First-principles data

SrRh$_{6}$Sb$_{3}$As in #187
functional: r2SCAN
number of 4s electrons per arsenic atom in filled states: 1.6
arsenic 4s band centre (filled states only, Fermi level at zero): -12.64 eV
number of 4p electrons per arsenic atom in filled states: 3.3
arsenic 4p band centre (filled states only, Fermi level at zero): -5.40 eV